Computed values

PBEsol gives Zr3WSi2 (space group Fmm2) an intrinsic resistivity at 300 K of 35 micro-ohm cm.